DFT results

With HSE06 on r²SCAN+rVV10 geometries, we obtain for a free-standing (-111) film of 2 cation layers cut from monoclinic (P21/c) HfO2 (with 4 H2O taken up on each face per 44 Å² cell) (remark: the same calculation in r2SCAN+rVV10 missed its lab check) a specific surface energy (mean of both faces, relative to the crystal and free H2O at 0 K) of -0.31 J/m2 and an adsorption energy per H2O relative to the bare film (negative if favorable) of -0.953 eV.